DFT results

formula; symmetry; theory; cell volume per atom [Å3/atom]
Hf2O3Se; P21, No. 4; r2SCAN+rVV10; 15
CsTlCl2; Imma, No. 74; r2SCAN+rVV10; 32